DFT results

According to r2SCAN-D4//ωB97X-D3(BJ), gaseous Rh(C5Me5)⁻ (quartet, anion of: (pentamethylcyclopentadienyl)rhodium) (remark: the doublet is spin-contaminated, so the true gap may differ much) has an electronic energy of the S = 1/2 state relative to the S = 3/2 state of 0.42 eV. According to transition-state theory on HSE06-D3(BJ)//r2SCAN+rVV10, the reaction SiH3* + H* → SiH2* + H2(g) (elimination from an adsorbed fragment; the group's H leaves with the other site's H) at neighbouring atoms of two dimers in one row (Ge-SiH3 and Ge-H) on otherwise hydrogen-terminated Ge(001) 2x1 surface (2.56 nm² slab cell) (remark: not checked against measurements; may be too high, as the path was followed without spin) has a log10 of the rate coefficient for crossing the barrier, in s⁻¹, at 300 °C of -8.0, a log10 of the rate coefficient for crossing the barrier, in s⁻¹, at 400 °C of -4.8 and a log10 of the rate coefficient for crossing the barrier, in s⁻¹, at 500 °C of -2.4. According to r2SCAN molecular dynamics, the recoil ejection of Cl from the surface of amorphous HfO2 with 6.7 OH per nm², then modified (OH replaced by Cl: 0.8 per nm²) (single trajectory, topmost Cl bonded to 1 surface Hf atom and given 6.414 eV of kinetic energy along the outward normal, 1.19 nm² supercell, T = 0 K) (remark: the fragment may still share charge with the slab where its flight was stopped; a learned potential made the glass) has an atomic-sphere magnetic moment of the Cl at t = 8.8 fs of 0.00 Bohr magnetons, an atomic-sphere magnetic moment of the Cl at t = 17.8 fs of 0.00 Bohr magnetons, an atomic-sphere magnetic moment of the Cl at t = 28.3 fs of 0.00 Bohr magnetons, an atomic-sphere magnetic moment of the Cl at t = 38.8 fs of 0.00 Bohr magnetons and an atomic-sphere magnetic moment of the Cl at t = 50.8 fs of 0.00 Bohr magnetons. According to PBE0-D3(BJ), the gas-phase reaction SiH3(SiCl3) → SiH2 + SiHCl3 has a ΔH_298K for the reaction of 249.3 kJ mol⁻¹ and a reaction entropy ΔSr (298 K, 1 bar) of 149 J/(mol K). At the B3LYP-D4/C-PCM with no outer waters level, the aqueous species ZnCl₂(OH)(H₂O)⁻ (tetrahedral coordination, spin singlet) shows a smallest bond length between Zn and Cl of 2.289 angstrom, a Zn–Cl bond length (max) of 2.294 angstrom, a Zn–O distance to the hydroxido ligand of 1.925 angstrom and a Zn–O distance to the aqua ligand of 2.154 angstrom. At the r2SCAN+rVV10//rev-vdW-DF2 level, the surface reaction CoH(PF₂)(PF₃)_ads → CoH(PF₂)_ads + PF₃_ads at the Al/Co-terminated (110) surface of CoAl (remark: the same calculation in rev-vdW-DF2 missed its lab check; an earlier saddle may be higher; the slab's lower magnetic state isn't used) shows an Ea from the adsorbed reactant of 0.73 eV. According to r2SCAN+rVV10//rev-vdW-DF2, the Langmuir–Hinshelwood step cyclo[CCHCH(O)CHCHCH](a) + O(a) → cyclo[CCCH(O)CHCHCH](a) + OH(a) over Ru(10-15) (remark: not checked against measurements) has a reaction energy with each species adsorbed separately of -0.10 eV. At the r2SCAN+rVV10 on rescaled rev-vdW-DF2 geometries level, magnesium substituting for a single nickel atom 4.4 Å beneath the nickel-terminated (100) surface of delta-Ni₂Si (axis convention b < a < c) (remark: the same calculation in rev-vdW-DF2 missed its lab check on pure metals; the clean slab may be magnetic) shows an energy to replace one nickel atom with magnesium, using solid magnesium and ferromagnetic solid nickel as reservoirs of 1.10 eV. According to r2SCAN on HSE06 geometries, interstitial F next to interstitial H in bixbyite In2O3 (space group Ia-3) (charge +1, spin 1/2, about C1 symmetry, nucleus: In with 5 O at 2.10 to 2.21 Å and 1 F at 2.14 Å, 4.38 Å from the atom with the most spin) (remark: the defect's images may have set the spin's place; the isotropic part lacks core polarization) has a ¹¹⁵In isotropic hyperfine constant of -148 MHz and a ¹¹⁵In dipolar hyperfine coupling T (A∥ = A_iso + 2T) of 4.33 MHz. At the r2SCAN-D4/SMD//B3LYP-D4 with no outer waters and a literature proton hydration energy level, the aqueous-phase deprotonation step [Al(C₂H₅O₇P₂)(H₂O)₄] → [Al(C₂H₅O₇P₂)(OH)(H₂O)₃]⁻ + H⁺ (ligand, in any protonation state: 1-hydroxyethane-1,1-diphosphonate) (remark: the same calculation in ωB97M-V/SMD missed its lab check; the method's mean absolute error on like measurements is 4.0 log units) shows a dissociation constant (pKa, 25 °C) of 4.4. According to a collision-limit estimate on r2SCAN-D4//PBE0-D3(BJ), the gas-phase reaction [Lu(OiPr)3]2 → 2 Lu(OiPr)3 (remark: not checked against measurements) has a log10 of an upper bound on the high-pressure rate constant in s⁻¹ at 200 °C of -10.7, a log10 of an upper bound on the high-pressure rate constant in s⁻¹ at 300 °C of -4.6 and a log10 of an upper bound on the high-pressure rate constant in s⁻¹ at 400 °C of -0.3. At the HISS level, N-doped amorphous In-Zn-O (one N_O, In:Zn = 1:5) (replacing O that was bonded to Zn at 1.93, 1.99, 2.04 and 2.07 Å, Fermi energy at the conduction band edge, with respect to ½N₂ and ½O₂) (remark: a learned potential made the glass; not checked against measurements, and a related check on crystals missed; a single hole may be bound too weakly; one site in one model) shows a defect formation energy E^f[X^q] for q = 0 of 5.09 eV. At the r2SCAN + dilute-defect thermodynamics level, the Si self-interstitial in orthorhombic Rh₂Si (space group Pnma) (Si interstitial forming a Si-Rh dumbbell on an Rh lattice site, lowest found) (remark: not checked against measurements) shows an E_f^eff (300 °C, stoichiometric) of 3.98 eV, an effective formation energy at 300 °C with 0.2 at.% excess Rh of 4.92 eV and an effective formation energy at 300 °C with 0.2 at.% excess Si of 2.16 eV. According to harmonic transition-state theory on r2SCAN+rVV10//rev-vdW-DF2, the reaction Rh(acac)(cod)* → Rh(CH3C(O)CHC(CH2)O)(cod)* + H* on Rh(111) precovered with 10.2 H per nm² (1.57 nm² cell, acac: acetylacetonate, cod: 1,5-cyclooctadiene) (remark: the same calculation in rev-vdW-DF2 missed its lab check on clean surfaces' barriers; any barrier to entering the layer is left out; the slab's lower magnetic state isn't used; may be too fast, as any rise to the separated fragments isn't counted) has a log10 of the reactive uptake coefficient at 300 °C, excluding site blocking by the layer of 0.0. At the r²SCAN level, an In atom (bonded to 4 O; 3.32 Å from the defect) at an O vacancy (charge 0; the missing O was bonded to 2 Ga and 1 Zn; nearest metals Ga at 1.6 Å, Zn at 1.6 Å, Ga at 1.7 Å, Zn at 3.1 Å and In at 3.3 Å) in amorphous InGaZnO4 (remark: not checked against measurements; a learned potential made the glass; with the core hole its sign may differ) shows an initial-state In 1s core-level binding energy shift relative to the In average in the defect-free film of 0.15 eV and an initial-state In 1s core-level shift (CLS) from the same atom's binding energy in the pristine structure of 0.06 eV. At the transition-state theory on ωB97M-V//r2SCAN+rVV10 level, the reaction O-H* + Mo(NMe2)4 → O-Mo(NMe2)3* + HNMe2 (Mo(NMe2)4 = tetrakis(dimethylamido)molybdenum) on SiOCH, modeled as methylated amorphous SiO₂ with 2.8 Si-CH₃ and 1.4 OH per nm² (1.45 nm² supercell, gas pressure 10 Pa) (remark: r2SCAN+rVV10 missed its lab check on sticking probabilities; one patch of a glass that a learned potential made; the slab may have a lower form) shows an Arrhenius activation energy referenced to the adsorbed state at 250 °C of 0.07 eV, a log10(k/s⁻¹) from the adsorbed state at 250 °C of 11.4 and a log10 of the reaction probability per surface collision at 250 °C of 0.0. According to HSE06 ΔSCF on r2SCAN geometries, an O atom (neighbours Zn at 1.89 Å (which has 3 O), Zn at 1.98 Å (4 O), Zn at 2.06 Å (4 O), Zn at 2.17 Å (3 O); 3.3 Å from the defect) at an O vacancy holding one H (charge -1; as H on metal; the missing O was bonded to 4 Zn; nearest metals Zn at 1.7 Å, Zn at 2.1 Å, Zn at 2.2 Å, Zn at 2.7 Å and Ga at 3.1 Å) in amorphous Ga-Zn oxide (Ga:Zn = 1:5) (remark: not checked against measurements; a learned potential made the glass; it may ionize in a larger cell; metals trap two of the electrons, and in HSE06 such forms are almost never as stable as charge +1; without the cell's charged background, about 0.2 eV higher per unit of positive charge) has a ΔBE(O 1s) relative to the O mean in the defect-free film of -0.65 eV. At the HSE06 + Boltzmann transport with a constant mean free path level, tetragonal Ba₃Ge₁₆Ir₄ (space group I4/mmm) (structure optimized with r2SCAN) (remark: not checked against measurements) shows a transverse orbital magnetoresistance ratio averaged over three axes for field times mean free path of 100 T nm of 8.4 %, a transverse orbital magnetoresistance ratio averaged over three axes for field times mean free path of 1000 T nm of 170 %, a relative resistivity change from orbital motion in a longitudinal magnetic field, averaged over three axes at Bℓ = 100 T nm of 3.7 % and a relative resistivity change from orbital motion in a longitudinal magnetic field, averaged over three axes at Bℓ = 1000 T nm of 38 %. According to r²SCAN, an O atom (bonded to 2 Ga and 2 Zn; 3.27 Å from the defect) at an O vacancy holding one H (charge -1; as H on metal; the missing O was bonded to 2 Ga and 1 Zn; nearest metals Zn at 1.2 Å, Ga at 1.8 Å, Ga at 2.2 Å, Zn at 3.1 Å and Zn at 3.6 Å) in amorphous In-Ga-Zn oxide (In:Ga:Zn = 1:3:2) (remark: not checked against measurements; a learned potential made the glass; metals trap two of the electrons, and in HSE06 such forms are almost never as stable as charge +1; includes a lasting rearrangement of the glass; without the cell's charged background, about 0.2 eV higher per unit of positive charge; with the core hole its sign may differ) has an initial-state O 1s core-level binding energy shift relative to the O average in the defect-free film of 0.24 eV and an initial-state O 1s core-level shift (CLS) from the same atom's binding energy in the pristine structure of -0.25 eV. According to r2SCAN-D4//PBE0-D3(BJ), the gas-phase reaction Nb(OEt)5 + SiH4 → NbH(OEt)4 + SiH3(OEt) (remark: not checked against measurements) has a ΔH_298K for the reaction of 45.9 kJ mol⁻¹. At the dielectric-dependent range-separated hybrid r2SCAN level, Mo_ad on free-standing ML phosphorene (remark: the same atoms are lower as another defect; such values missed their lab check) shows an E(+1/0) - E_VBM of 0.25 eV, an E_CBM - E(+1/0) of 1.90 eV, an ε(+1/0) − E_vac of -5.51 eV, an E(0/-1) - E_VBM of 1.79 eV, an E_CBM - E(0/-1) of 0.36 eV and an ε(0/-1) − E_vac of -3.97 eV. At the PBE0-D3(BJ) level, gaseous [Mg(NEt2)2]2 shows a molecular dipole moment of 0.47 D, a highest occupied molecular orbital (HOMO) energy of -4.99 eV, a calculated HOMO–LUMO gap of 4.67 eV, a ZPE of 1455.9 kJ mol⁻¹, a S°(298 K) of 815 J/(mol K) and a wavenumber of the strongest IR-active mode in the harmonic approximation of 2911 1/cm. At the r2SCAN-D4/SMD//B3LYP-D4 level, the breaking of the Si-N bond of the SiN_x model cluster Si(NHSiH₃)₃-NH₂ by the H₃PO₄/H₃O⁺ pair in water (associative mechanism, 3 additional explicit waters, preformed etchant complex at 1 mol/L) (remark: this method missed its lab check) shows a Gibbs free energy of the reactant complex relative to the separated reactants at 25 °C of -19.8 kJ mol⁻¹, a relative free energy ΔG of the adduct IM1 at 25 °C (separated reactants taken as zero) of -30.0 kJ mol⁻¹, a Gibbs free energy of the second transition state (H transfer) relative to the separated reactants at 25 °C of -35.3 kJ mol⁻¹, a free energy of intermediate 2 (an adduct) with respect to the isolated reactants at 25 °C of -53.1 kJ mol⁻¹, a free energy at 25 °C of the third activated complex (cleavage of the Si-N bond) with the separated reactants taken as zero of -35.8 kJ mol⁻¹ and a product-complex free energy at 25 °C, referenced to the free reactants of -94.7 kJ mol⁻¹. According to LAK on r2SCAN geometries, an O atom (bonded to 3 In and 1 Zn; 3.68 Å from the defect) (the higher in coupling of 2 such) at interstitial H (charge -1; as a hydroxyl; nearest metals Zn at 2.3 Å, In at 2.4 Å, In at 2.7 Å, In at 2.8 Å and In at 3.0 Å) in amorphous In-Ga-Zn-O (In:Ga:Zn = 3:1:2) (remark: such values missed their lab check; a learned potential made the glass; metals trap two of the electrons, and in HSE06 such forms are almost never as stable as charge +1; includes a lasting rearrangement of the glass) has a ¹⁷O NMR quadrupolar coupling parameter C_Q of 3.76 MHz.